{"formula": "gaseous AlCl(NMe2)", "case": "name: chloro(dimethylamido)aluminium", "xc": "ωB97M-V//ωB97X-D3(BJ)", "Al 3s contribution to the orbital occupied by the extra electron at the optimized anion geometry [%]": 50, "Al 3p contribution to the orbital occupied by the extra electron at the optimized anion geometry [%]": 28, "Cl 3p contribution to the orbital occupied by the extra electron at the optimized anion geometry [%]": 9, "portion of the geometry-optimised anion's extra-electron orbital falling outside the shells occupied in the free atoms [%]": 5, "rms radius of the added electron's orbital at the anion equilibrium geometry [angstrom]": 2.0}